DFT results

r²SCAN+rVV10 run on (11-20) face of AlN, otherwise bare, reaction H2O(g) + C2H5* → OH* + C2H6(g) (exchange with a surface group; the molecule's H atom bonds to the surface group's C atom, and the rest of the molecule stays on the surface) at a surface Al atom, a neighbouring N is H-terminated, 1.07 nm² supercell (remark: its k-points omit Γ, so the gap may be too wide) finished: theoretical gap between the highest occupied and lowest unoccupied levels of the unreacted thin slab (surface states included) = 3.28 eV, theoretical E_LUMO − E_HOMO of the thin slab after the step (surface states counted, any volatile product removed) = 3.56 eV
HSE06-D3(BJ)//r²SCAN+rVV10 run on 4H-SiC(0001) with a single hydrogen atom chemisorbed on each first-layer Si atom, etch step (*C)2Si(OH)2 + H2O(g) + H2O(g) → (*C)Si(OH)3 + *CH + H2O(g) (H2O breaking the Si-C back bond, with a second H2O as the proton's relay; once the site has reacted with 1 H2O), 0.98 nm² supercell (remark: on the hexagonally stacked one of this polytype's two terraces) finished: theoretical gap between the highest occupied and lowest unoccupied levels of the thin slab before reaction, including surface states = 3.38 eV, slab HOMO energy vs. vacuum before the reaction step = -6.29 eV, pre-reaction lowest unoccupied energy level of the slab with respect to vacuum = -2.91 eV, theoretical post-step slab gap (thin slab, incl. surface states, free of gaseous products) = 3.42 eV, highest occupied energy level of the slab relative to vacuum after the reaction step and removal of any gaseous product = -6.05 eV, E_LUMO − E_vac of the slab (after the step, any gaseous product desorbed) = -2.63 eV
r²SCAN+rVV10 run on unpassivated β-Si₃N₄ (0001) surface, etch step CHF3(g) → CHF (on 1 N) + 2 F (each on 1 Si), with the surface's Si-N parted, and Si-N and Si-N formed (CHF3 breaking its C-F bond), 1.50 nm² supercell (remark: the surface is metastable, as it has a lower form) finished: theoretical gap between the highest occupied and lowest unoccupied levels of the thin slab with adsorbed products, including surface states = 1.85 eV
HSE06-D3(BJ)//r²SCAN+rVV10 run on Ge(111) with a monolayer of H (one on each outermost Ge atom), etch step (*Ge)Si(OH)3 + HF(g) → *GeH + SiF(OH)3(g) (HF breaking the last Si-Ge back bond), 1.25 nm² supercell (remark: its k-points omit Γ, so the gap may be too wide) finished: theoretical gap between the highest occupied and lowest unoccupied levels of the thin slab before reaction, including surface states = 1.82 eV, slab HOMO energy vs. vacuum before the reaction step = -4.78 eV, pre-reaction lowest unoccupied energy level of the slab with respect to vacuum = -2.96 eV, theoretical thin-slab energy gap at the reaction saddle point, taking surface states into account = 1.83 eV, theoretical post-step slab gap (thin slab, incl. surface states, free of gaseous products) = 1.82 eV, highest occupied energy level of the slab relative to vacuum after the reaction step and removal of any gaseous product = -4.87 eV
HSE06-D3(BJ)//r²SCAN+rVV10 run on Si₀.₅Ge₀.₅(100)(2×1) with two H per dimer (one on each atom), etch step (*Ge)SiH3 + *Ge-H → *Ge + *Ge + SiH4(g) (SiH4 leaving, with a neighbour's H; once the site has reacted with 2 H2), initial d(Si-H) = 1.48, 1.48, 1.49 Å and d(Si-Ge) = 2.39 Å at the reacting Si, 2.39 Å bond broken, cell area 1.22 nm² (remark: its k-points omit Γ, so the gap may be too wide; may include the relief of strain in an etched pit; one random arrangement of the alloy) finished: theoretical post-step slab gap (thin slab, incl. surface states, free of gaseous products) = 1.06 eV, highest occupied energy level of the slab relative to vacuum after the reaction step and removal of any gaseous product = -5.34 eV, E_LUMO − E_vac of the slab (after the step, any gaseous product desorbed) = -4.28 eV
HSE06-D3(BJ)//r²SCAN+rVV10 run on α-cristobalite SiO2(101) with 4.9 single silanols per nm², reaction O-BBr2* + H2O → O-BBr(OH)* + HBr (co-reactant's ligand exchange; following O-H* + BBr3 → O-BBr2* + HBr; the grafted B is bonded to one O of the surface), 1.63 nm² cell finished: theoretical gap between the highest occupied and lowest unoccupied levels of the unreacted thin slab (surface states included) = 6.63 eV, slab HOMO energy vs. vacuum before reaction = -8.15 eV, lowest unoccupied energy level of the starting slab with respect to vacuum = -1.53 eV, theoretical E_LUMO − E_HOMO of the thin slab in the TS configuration (surface states counted) = 5.93 eV, theoretical E_LUMO − E_HOMO of the thin slab after the step (surface states counted, any volatile product removed) = 7.12 eV, highest occupied level of the slab relative to the vacuum level after the reaction and removal of any gaseous product = -8.41 eV
r²SCAN+rVV10 run on a-InGaZnO₄ slab with a surface OH concentration of 6.9 per nm², reaction O-H* + Sn(iPr)(NMe2)3 → O-Sn(iPr)(NMe2)2* + HNMe2 (first ligand exchange), 1.16 nm² surface cell (remark: one patch of a glass that a learned potential made) finished: theoretical E_LUMO − E_HOMO of the thin slab after the step (surface states counted, any volatile product removed) = 1.85 eV
HSE06-D3(BJ)//r²SCAN+rVV10 run on hydroxylated α-phase Al₂O₃(0001) at 15.3 bridging OH per nm², reaction O-Al(iBu)2* + H2O → O-Al(iBu)(OH)* + isobutane (co-reactant's ligand exchange; following O-H* + Al(iBu)3 → O-Al(iBu)2* + isobutane; the grafted Al is bonded to one O and one OH of the surface), 1.37 nm² surface cell finished: theoretical gap between the highest occupied and lowest unoccupied levels of the unreacted thin slab (surface states included) = 4.54 eV, slab HOMO energy vs. vacuum before reaction = -5.69 eV, lowest unoccupied energy level of the starting slab with respect to vacuum = -1.15 eV, theoretical E_LUMO − E_HOMO of the thin slab in the TS configuration (surface states counted) = 4.39 eV, theoretical E_LUMO − E_HOMO of the thin slab after the step (surface states counted, any volatile product removed) = 5.22 eV, highest occupied level of the slab relative to the vacuum level after the reaction and removal of any gaseous product = -6.17 eV
HSE06-D3(BJ)//r²SCAN+rVV10 run on Si(100)(2×1) with two Cl atoms per dimer (one on each Si), etch step (*O)(*Si)(*SiCl)SiCl + HCl(g) → (*O)(*Si)SiCl2 + *SiHCl (HCl breaking the Si-Si dimer bond; O inserted in one of its back bonds), 1.18 nm² supercell (remark: its k-points omit Γ, so the gap may be too wide) finished: theoretical gap between the highest occupied and lowest unoccupied levels of the thin slab before reaction, including surface states = 2.16 eV, slab HOMO energy vs. vacuum before the reaction step = -6.61 eV, pre-reaction lowest unoccupied energy level of the slab with respect to vacuum = -4.45 eV, theoretical post-step slab gap (thin slab, incl. surface states, free of gaseous products) = 2.16 eV, highest occupied energy level of the slab relative to vacuum after the reaction step and removal of any gaseous product = -6.56 eV, E_LUMO − E_vac of the slab (after the step, any gaseous product desorbed) = -4.40 eV
HSE06-D3(BJ)//r²SCAN+rVV10 run on 1L MoS₂ with a top-layer S vacancy concentration of 1/16, etch step SF4(g) → F (on 3 Mo) + SF3 (near the surface, with no covalent bond to it) (SF4 breaking its S-F bond), 1.40 nm² supercell (remark: its electronic state is in doubt; its k-points omit Γ, so the gap may be too wide; the path was followed in a higher electronic state) finished: theoretical gap between the highest occupied and lowest unoccupied levels of the thin slab with adsorbed products, including surface states = 0.42 eV
HSE06-D3(BJ)//r²SCAN+rVV10 run on clean Si(001)-2×1, strained by −1.5% in its plane, neutral As atom on Si's site, 2.29 nm² surface cell (remark: a carrier lies partly on the slab's underside; its k-points omit Γ, so the gap may be too wide) finished: theoretical slab band gap with As in the top atomic layer = 1.04 eV, top of the occupied states of the slab with As in the surface atomic layer, relative to vacuum = -5.47 eV, lowest unoccupied level of the slab with As in the top atomic layer, relative to vacuum = -4.44 eV, theoretical gap of the thin slab with its surface states with As in the second atomic layer = 0.65 eV, E_HOMO of the slab with As in the second atomic layer, referenced to the vacuum level = -5.13 eV, lowest unoccupied level of the slab with arsenic in the second atomic layer, relative to vacuum = -4.48 eV
HSE06-D3(BJ)//r²SCAN+rVV10 run on bare GaAs(110), etch step *GaF2 + HF(g) → *GaF2-F + H (on 1 As), where F is shared with Ga (HF splitting its H-F bond; once the site has reacted with 2 HF), 1.35 nm² cell (remark: its k-points omit Γ, so the gap may be too wide) finished: theoretical gap between the highest occupied and lowest unoccupied levels of the thin slab before reaction, including surface states = 2.09 eV, slab HOMO energy vs. vacuum before the reaction step = -6.23 eV, pre-reaction lowest unoccupied energy level of the slab with respect to vacuum = -4.15 eV, theoretical gap between the highest occupied and lowest unoccupied levels of the thin slab with adsorbed products, including surface states = 2.10 eV
HSE06-D3(BJ)//r²SCAN+rVV10 run on clean GaP(110), reaction P2(g) → P2* (adsorption of a growth species), 1.25 nm² cell (remark: its k-points omit Γ, so the gap may be too wide) finished: theoretical HOMO–LUMO gap of the slab, surface states included, before adsorption = 2.34 eV, HOMO energy of the slab before adsorption vs. vacuum = -6.03 eV, LUMO level of the slab before adsorption (vacuum level = 0) = -3.69 eV, theoretical slab band gap after adsorption = 2.14 eV, highest occupied level of the slab with the molecule adsorbed, relative to vacuum = -6.17 eV, lowest empty level of the slab after adsorption of the molecule, with respect to the vacuum level = -4.04 eV
HSE06-D3(BJ)//r²SCAN+rVV10 run on hydroxylated m-ZrO₂(-111), 2.3 terminal OH, 2.3 bridging OH and 2.3 H₂O nm⁻², etch step HF(g) → F (on 1 Zr) + H (on 1 O) (HF splitting its H-F bond, starting over Zr and O), 1.33 nm² supercell finished: theoretical gap between the highest occupied and lowest unoccupied levels of the thin slab before reaction, including surface states = 5.58 eV, slab HOMO energy vs. vacuum before the reaction step = -7.37 eV, pre-reaction lowest unoccupied energy level of the slab with respect to vacuum = -1.79 eV, theoretical thin-slab energy gap at the reaction saddle point, taking surface states into account = 5.56 eV, theoretical gap between the highest occupied and lowest unoccupied levels of the thin slab with adsorbed products, including surface states = 5.56 eV
HSE06-D3(BJ)//r²SCAN+rVV10 run on hydroxylated beta-phase Ga₂O₃(010) carrying 5.8 on-top OH and 5.8 bridging OH per nm², etch step *Ga + *OH + HI(g) → *Ga-I + H2O(g) (HI turning OH into H2O), 1.37 nm² supercell finished: theoretical gap between the highest occupied and lowest unoccupied levels of the thin slab before reaction, including surface states = 4.62 eV, slab HOMO energy vs. vacuum before the reaction step = -7.80 eV, pre-reaction lowest unoccupied energy level of the slab with respect to vacuum = -3.18 eV, theoretical post-step slab gap (thin slab, incl. surface states, free of gaseous products) = 3.07 eV, highest occupied energy level of the slab relative to vacuum after the reaction step and removal of any gaseous product = -6.78 eV, E_LUMO − E_vac of the slab (after the step, any gaseous product desorbed) = -3.70 eV
HSE06-D3(BJ)//r²SCAN+rVV10 run on F/H-terminated GaN(10-10) (one F per surface Ga, one H per surface N), etch step *NH + HI(g) → I (on 1 Ga) + *NH-H (HI splitting its H-I bond), 0.99 nm² supercell finished: theoretical gap between the highest occupied and lowest unoccupied levels of the thin slab before reaction, including surface states = 3.85 eV, slab HOMO energy vs. vacuum before the reaction step = -8.71 eV, pre-reaction lowest unoccupied energy level of the slab with respect to vacuum = -4.86 eV, theoretical thin-slab energy gap at the reaction saddle point, taking surface states into account = 2.85 eV, theoretical gap between the highest occupied and lowest unoccupied levels of the thin slab with adsorbed products, including surface states = 3.32 eV
HSE06-D3(BJ)//r²SCAN+rVV10 run on bare m-HfO₂(-111), reaction N2H4 → NHNH2* + H* (dissociative adsorption), 1.31 nm² surface cell finished: theoretical gap between the highest occupied and lowest unoccupied levels of the unreacted thin slab (surface states included) = 5.62 eV, slab HOMO energy vs. vacuum before reaction = -7.55 eV, lowest unoccupied energy level of the starting slab with respect to vacuum = -1.94 eV, theoretical E_LUMO − E_HOMO of the thin slab in the TS configuration (surface states counted) = 5.52 eV, theoretical gap between the highest occupied and lowest unoccupied levels of the thin slab bearing the adsorbed products (surface states included) = 5.37 eV
HSE06-D3(BJ)//r²SCAN+rVV10 run on bare rutile SnO2(110), etch step PF3(g) → F (on 1 Sn) + PF2 (on 1 O and 1 Sn) (PF3 breaking its P-F bond), 1.29 nm² cell (remark: sensitive to the slab's thickness) finished: theoretical gap between the highest occupied and lowest unoccupied levels of the thin slab before reaction, including surface states = 2.37 eV, slab HOMO energy vs. vacuum before the reaction step = -8.66 eV, pre-reaction lowest unoccupied energy level of the slab with respect to vacuum = -6.29 eV, theoretical thin-slab energy gap at the reaction saddle point, taking surface states into account = 1.94 eV, theoretical gap between the highest occupied and lowest unoccupied levels of the thin slab with adsorbed products, including surface states = 2.42 eV
HSE06-D3(BJ)//r²SCAN+rVV10 run on a-Si₂N₂O slab carrying 1.7 NH₂, 3.4 OH and 3.4 NH per nm² of surface, etch step (*N)(*O)2Si(NH2) + HF(g) → (*N)(*O)2SiF + NH3(g) (HF replacing NH2, with a neighbouring group of the surface as the proton's relay), cleavage of the 1.71 Å bond of the Si initially coordinated by O at 1.63 and 1.64 Å and N at 1.71 and 1.72 Å, cell area 1.18 nm² (remark: its edge-sharing tetrahedra may be unusually reactive; one patch of a glass that a learned potential made; one site of one small amorphous model; the surface is metastable, as it has a lower form) finished: theoretical post-step slab gap (thin slab, incl. surface states, free of gaseous products) = 5.27 eV, highest occupied energy level of the slab relative to vacuum after the reaction step and removal of any gaseous product = -6.38 eV, E_LUMO − E_vac of the slab (after the step, any gaseous product desorbed) = -1.11 eV